First-principles data

Formula, Case, Theory, Remark, Result
reaction between adsorbed Al(N(CH3)2)2 and adsorbed RuCl4 yielding Al(N(CH3)2)2Cl and RuCl3 adsorbates on aluminum-terminated RuAl(100), -, harmonic transition-state theory on optB88-vdW//rev-vdW-DF2, "the same calculation in rev-vdW-DF2 missed its lab check on barriers; a bond is so stretched that an adsorbate may be little more than its pieces; close to its periodic image, so may depend on the cell's size", "300 °C reverse rate constant per site at unit coverages, log10(k/s⁻¹) 4.6"
the reaction Ta(C2H5)Cl4* → TaCl4* + C2H5* on Al-terminated Al3Ta(110), -, harmonic transition-state theory on optB88-vdW//rev-vdW-DF2, the same calculation in rev-vdW-DF2 missed its lab check on barriers; the program warned about an electronic state, "300 °C reverse rate constant per site at unit coverages, log10(k/s⁻¹) 0.8"
MoF6* + AlH2* → MoF5* + AlH2F* on Mo(110), -, harmonic transition-state theory on RPBE//rev-vdW-DF2, "a lower path, on which other bonds change too, may exist; only an estimate, as no saddle converged", "300 °C reverse rate constant per site at unit coverages, log10(k/s⁻¹) -9.8"
reaction CoCp2* → Co(cyclo[CCHCHCHCH])(Cp)* + H* on Co(0001), -, harmonic transition-state theory on r²SCAN+rVV10//rev-vdW-DF2, the same calculation in rev-vdW-DF2 missed its lab check on barriers; its magnetic state may differ from rev-vdW-DF2's; it probably has a faster way to split, "300 °C reverse rate constant per site at unit coverages, log10(k/s⁻¹) -5.7"
*SiH3N(C(CH3)(NCH3))(CH3) → *Me-amd + *SiH3 over Ru(10-11), "Me-amd: N,N'-dimethylacetamidinate", harmonic transition-state theory on optB88-vdW//rev-vdW-DF2, "the same calculation in rev-vdW-DF2 missed its lab check on barriers; it probably has a faster way to split; only an estimate, as no saddle converged; a reactant or product has no intact minimum", "300 °C reverse rate constant per site at unit coverages, log10(k/s⁻¹) -19.1"
NbI2* → NbI* + I* on the Si-terminated NbSi2(10-12) surface, -, harmonic transition-state theory on RPBE//rev-vdW-DF2, -, "300 °C reverse rate constant per site at unit coverages, log10(k/s⁻¹) 9.5"
Ir(CH2CHCH2)2(CH2CHCH)* → Ir(CH2CHCH2)2* + CH2CHCH* on Al/Ir-terminated IrAl(110), -, harmonic transition-state theory on RPBE//rev-vdW-DF2, a bond is so stretched that an adsorbate may be little more than its pieces, "300 °C reverse rate constant per site at unit coverages, log10(k/s⁻¹) 6.0"
reaction IrCp(CO)2* → Ir(CO)2* + (Cp)* on Ir(211), -, harmonic transition-state theory on RPBE//rev-vdW-DF2, "the barrier may be too low, as DFT didn't follow the whole path; it probably has a faster way to split; an earlier saddle may be higher", "300 °C reverse rate constant per site at unit coverages, log10(k/s⁻¹) 3.5; log10 of the reactive sticking coefficient at 300 °C 0.0"
"CH3CH(CH3)NCHCHNC(CH3)CH3 loss from surface-bound Ni(CH3CH(CH3)NCHCHNC(CH3)CH3), with both fragments remaining adsorbed, on Ni/Si-terminated NiSi(111)", -, harmonic transition-state theory on optB88-vdW//rev-vdW-DF2, "the same calculation in rev-vdW-DF2 missed its lab check on barriers; the surface itself rearranges; the saddle has no imaginary mode on a rigid slab; the barrier may be far too high, as the path may not begin at the reactant's lowest pose", "300 °C reverse rate constant per site at unit coverages, log10(k/s⁻¹) 5.0"
the reaction SiI3N(C(CH3)(NCH(CH3)2))(CH(CH3)2)* → SiI2N(C(CH3)(NCH(CH3)2))(CH(CH3)2)* + I* on Si-terminated NiSi2(111), -, harmonic transition-state theory on RPBE//rev-vdW-DF2, "the barrier may be too low, as DFT didn't follow the whole path", "300 °C reverse rate constant per site at unit coverages, log10(k/s⁻¹) 3.5; log10 of the reactive sticking coefficient at 300 °C -19.2"
the reaction Ti(NH3)CpCl2* → Ti(HCl)(NH2)CpCl* on N/Ti-terminated TiN(100), -, harmonic transition-state theory on r²SCAN+rVV10//rev-vdW-DF2, "the same calculation in rev-vdW-DF2 missed its lab check on barriers; close to its periodic image, so may depend on the cell's size; only an estimate, as no saddle converged", "log10 kb(300 °C) in s⁻¹, backward reaction 0.3"
elementary step HCl* → Cl* + H* over the silicon-terminated (112) facet of tetragonal MoSi2 with oxygen preadsorbed at 14.5 atoms nm⁻², 1.24 nm² cell, harmonic transition-state theory on RPBE//rev-vdW-DF2, "the surface itself rearranges; the layer rearranges into a higher form than its reference, and a lower one may exist; the layer has a lower arrangement that the search missed; may include a further rebuilding of the surface", "300 °C reverse rate constant per site at unit coverages, log10(k/s⁻¹) -4.1"
elementary step Al(CH3CH(CH2)CH3)2* + TiI4* → Al(CH3CH(CH2)CH3)2I* + TiI3* on γ-TiAl(110) with Al termination, -, harmonic transition-state theory on optB88-vdW//rev-vdW-DF2, "the same calculation in rev-vdW-DF2 missed its lab check on barriers; the program warned about an electronic state; close to its periodic image, so may depend on the cell's size; no saddle was found on the path", "300 °C reverse rate constant per site at unit coverages, log10(k/s⁻¹) 2.6"
SiBrI3(ads) → SiBrI2(ads) + I(ads) on Si-terminated tetragonal WSi2(112), -, harmonic transition-state theory on RPBE//rev-vdW-DF2, -, "300 °C reverse rate constant per site at unit coverages, log10(k/s⁻¹) 9.5; log10 of the reactive sticking coefficient at 300 °C 0.0"
the reaction SiH3CH3* → SiH2CH3* + H* on Sc/Si-terminated ScSi(010) (axes c < a < b), -, harmonic transition-state theory on r²SCAN+rVV10//rev-vdW-DF2, the same calculation in rev-vdW-DF2 missed its lab check on barriers; the program warned about an electronic state, "300 °C reverse rate constant per site at unit coverages, log10(k/s⁻¹) 9.5"
H2* dissociation to 2 H* on Rh(111) pre-covered with 4.0 Cl atoms/nm², 1.01 nm² cell, harmonic transition-state theory on rev-vdW-DF2, this method missed its lab check on clean surfaces' barriers, "300 °C reverse rate constant per site at unit coverages, log10(k/s⁻¹) 10.7; log10 of the reactive sticking probability at 300 °C, assuming no blocking by the layer 0.0"
surface reaction Si2H6* + F* → SiH3SiH2* + HF* on the Ru/Si-terminated (110) surface of CsCl-type RuSi, -, harmonic transition-state theory on optB88-vdW//rev-vdW-DF2, the same calculation in rev-vdW-DF2 missed its lab check on barriers; a bond is so stretched that an adsorbate may be little more than its pieces, "300 °C reverse rate constant per site at unit coverages, log10(k/s⁻¹) 8.4"
"surface reaction SiCl3CH3_ads → SiCl2CH3_ads + Cl_ads on CoSi(100), Co/Si termination", -, harmonic transition-state theory on r²SCAN+rVV10//rev-vdW-DF2, the same calculation in rev-vdW-DF2 missed its lab check on barriers; DFT didn't follow the whole path; the slab's lower magnetic state isn't used, "300 °C reverse rate constant per site at unit coverages, log10(k/s⁻¹) 1.2; log10 of the reactive sticking coefficient at 300 °C -0.6"
"decomposition SiClI* → SiI* + Cl* over Ni-terminated δ-Ni2Si(100), indexed with b < a < c", -, harmonic transition-state theory on optB88-vdW//rev-vdW-DF2, the same calculation in rev-vdW-DF2 missed its lab check on barriers; a bond is so stretched that an adsorbate may be little more than its pieces, "300 °C reverse rate constant per site at unit coverages, log10(k/s⁻¹) 7.3"
the reaction AlClI3* → AlI3* + Cl* on Al/Ni-terminated NiAl(110), -, harmonic transition-state theory on RPBE//rev-vdW-DF2, no saddle was found on the path, "300 °C reverse rate constant per site at unit coverages, log10(k/s⁻¹) 9.6"
the reaction Mo((CH3)3CNH)N* → Mo((CH3)3CN)N* + H* on Mo/N-terminated β-Mo2N(001), -, harmonic transition-state theory on r²SCAN+rVV10//rev-vdW-DF2, the same calculation in rev-vdW-DF2 missed its lab check on barriers; the program warned about an electronic state, "300 °C reverse rate constant per site at unit coverages, log10(k/s⁻¹) 1.8"
the reaction SiN* → N* + Si* on Si-terminated C54-TiSi2(111), -, harmonic transition-state theory on RPBE//rev-vdW-DF2, the surface itself rearranges, "300 °C reverse rate constant per site at unit coverages, log10(k/s⁻¹) 7.5"
AlH(CH3)2Cl* → Al(CH3)2Cl* + H* on the Al-terminated θ-CuAl2(001) surface, -, harmonic transition-state theory on optB88-vdW//rev-vdW-DF2, the same calculation in rev-vdW-DF2 missed its lab check on barriers, "300 °C reverse rate constant per site at unit coverages, log10(k/s⁻¹) 10.7"
*AlHBr2 → *AlBr2 + *H over W(110), -, harmonic transition-state theory on rev-vdW-DF2, this method missed its lab check on barriers; a bond is so stretched that an adsorbate may be little more than its pieces, "300 °C reverse rate constant per site at unit coverages, log10(k/s⁻¹) 8.1"
CH2NH2* → CHNH2* + H* on the Si-terminated TaSi2(10-12) surface, -, harmonic transition-state theory on RPBE//rev-vdW-DF2, the surface itself rearranges, "300 °C reverse rate constant per site at unit coverages, log10(k/s⁻¹) 6.4"
Al–H bond cleavage in AlH(N(CH3)3)* to form Al(N(CH3)3)* and H* on Pt(111), -, harmonic transition-state theory on optB88-vdW//rev-vdW-DF2, the same calculation in rev-vdW-DF2 missed its lab check on barriers; the saddle is mainly another motion than the bond's breaking, "300 °C reverse rate constant per site at unit coverages, log10(k/s⁻¹) 6.6"
SiCl3I* ⟶ SiCl2I* + Cl* at the Si-terminated (011) facet of PtSi (lattice constants b < a < c), -, harmonic transition-state theory on RPBE//rev-vdW-DF2, further bonds break past the saddle, "300 °C reverse rate constant per site at unit coverages, log10(k/s⁻¹) -4.9; log10 of the reactive sticking coefficient at 300 °C -11.8"
the reaction TiI* → Ti* + I* on Si/Ti-terminated Ti5Si3(0001), -, harmonic transition-state theory on rev-vdW-DF2, this method missed its lab check on barriers; the program warned about an electronic state; the saddle has no imaginary mode on a rigid slab, "300 °C reverse rate constant per site at unit coverages, log10(k/s⁻¹) 8.2"